DFT results

[r2SCAN meta-GGA] Hf3ZrCN2 (R3m), (11-20) surface, 8.0 Å film: mean nearest-neighbour (NN) spacing = 2.144 angstrom, film thickness (nucleus to nucleus) = 6.573 angstrom, shortest interatomic distance d_min = 2.018 angstrom
[WC] Cu2CdGeTe4 (I-42m): calculated largest E_g near the Fermi energy = 0.276 eV, calculated energy gap between occupied and unoccupied states = 0.000 eV
[DFT (PBEsol)] (101)-oriented La3Cu4P4O2 surface (I4/mmm), 11.8 Å thick layer: surface energy = 1.14 J/m^2
[HSE06 hybrid DFT] ScAuIn (P-62m), neutral Au vacancy (next to 3 In and 6 Sc), 27-atom cell, from the pure elements (remark: doubtful: it includes the strain energy of another functional's geometry): formation enthalpy = 2.40 eV
[r2SCAN meta-GGA] MgMnHfSe4 (Imma), neutral V_Mn, 28-atom supercell (remark: doubtful: the average over energy may be far from the value at the Fermi level itself, and can even change the other way): electronic density of states near the Fermi level (within about 0.4 eV) = 0.141 states/eV per atom
[DFT-LDA] Al2PAs (Pmn21), (100) surface, 9.8 Å film: electron affinity (EA) = 4.10 eV
[DFT-LDA] double perovskite Ba2LuIrO6, Pb_Ir, 1/4 substitution (remark: doubtful: it includes the strain energy of another functional's geometry): substitutional energy = 1.20 eV
[MEAM (force field)] (100)-oriented Ag7Cu2 surface (P-1), 4.8 Å thick layer (remark: doubtful: a label or description may not fit the structure that was computed): surface energy = 0.95 J/m^2
[GAM] Mg2Ga9Al (P4/mmm), Si substituting for Ga (site 1 of 4), 1 in 18 (remark: doubtful: it relaxed to a cell whose proportions differ from the given one's by over 8%): substitutional energy = 0.63 eV
[HSE06 hybrid DFT] (001)-oriented Sr2NbN3 surface (C2/c), 18.7 Å thick layer: electron affinity (EA) = 1.75 eV
[HSE06 hybrid DFT] (010)-oriented Y6CuSe3S2 surface (C2/m), 17.8 Å thick layer: E_vac − E_F = 2.63 eV
[SG4] (010)-oriented Zr2NiS4 surface (Cm), 3.6 Å thick layer: calculated minimum direct energy gap = 0.798 eV
[HSE03] VPtSe3Te (Pm), nanosheet, number of layers: 2: total magnetic moment per atom = 0.17 μB per atom
[PET-OMat-S (machine-learned potential)] Cu3SnSb (P21/m): K_0 = 84 GPa
[MACE-MPA-0 (machine-learned potential)] Cd2GeAs4 (Pnma), Mn_As (4-fold site), 1/16 substitution: substitutional energy = 1.76 eV
[DFT (PBEsol)] RhCo4Pt3 (C2/m), (010) surface, 6.6 Å film: total magnetic moment per atom = 1.17 μB per atom
[HSE06 hybrid DFT] YPtAg2 (I4/mmm), (100) surface, 8.0 Å film: electronic density of states near the Fermi level (within about 0.2 eV) = 0.397 states/eV per atom
[r²SCAN+rVV10] MoCoGa (I4mm), (100) surface, 11.0 Å film: E_vac − E_F = 3.93 eV
[DFT (PBEsol)] Mg8Sn2Se5STe4 (Pm) (remark: doubtful): conduction-band effective mass = 0.25 m0
[HISS] ScMoC2, (11-20) surface slab, thickness ≈ 8 Å, indices referred to the ordered cell, Lu substituted for the outermost Sc: electronic density of states near the Fermi level (within about 0.2 eV) = 0.115 states/eV per atom, spin polarisation near the Fermi level = 98.67 %, maximum local spin moment = 0.882 Bohr magnetons
[r²SCAN+rVV10] Sn6SiO8 (F-43m): calculated largest E_g near the Fermi energy = 1.585 eV, calculated energy gap between occupied and unoccupied states = 1.585 eV
[r²SCAN+SOC] AuNiSb (F-43m), neutral V_Sb, 24-atom supercell: electronic density of states near the Fermi level (within about 0.4 eV) = 0.597 states/eV per atom
[PET-MAD-S 1.6 (machine-learned potential)] Hf4In2BN (P-3m1) (remark: without LO-TO splitting): top zone-centre optical mode = 583 cm⁻¹
[r2SCAN meta-GGA] NaZn2GaO4 (I-42m): atomic volume = 12.3 Å^3/atom
[DFT (PBEsol)] ordered Zr0.75Ti0.25N (P-1), neutral V_Zr (site 2 of 2), 32-atom supercell (remark: doubtful: it relaxed to a cell whose proportions differ from the given one's by over 8%): electronic density of states near the Fermi level (within about 0.4 eV) = 0.311 states/eV per atom
[DFT (PBEsol)] (001)-oriented CoNi2Se4 surface (C2/m), 10.6 Å thick layer: E_vac − E_F = 5.17 eV
[DFT-LDA] ZrSnS2Se2, Al_Sn in a sheet, with 16.7% aluminum and -0.5% equibiaxial strain in the sheet plane: electronic density of states near the Fermi level (within about 0.4 eV) = 0.225 states/eV per atom
[BEEF-vdW] Ag12In3Sn (Fmmm): electronic density of states near the Fermi level (within about 0.4 eV) = 0.312 states/eV per atom
[RS-DDH] CdI2-type SiS2, Mg_Si, Mg doping level: 4.17%: calculated largest E_g near the Fermi energy = 1.663 eV
[HSE06 hybrid DFT] (001)-oriented Sc2Se3 surface (Fddd), 17.1 Å thick layer: IP = 5.75 eV
[MACE-MPA-0 (machine-learned potential)] ordered Pd5Zn0.25Cd0.75 (I4/mmm): ΔH_f = -0.14 eV/atom
[HSE06 hybrid DFT] Ru4Al3B2 (P4/mmm), neutral Al vacancy (next to 4 Al, 2 B and 8 Ru), 36-atom cell: electronic density of states near the Fermi level (within about 0.4 eV) = 0.240 states/eV per atom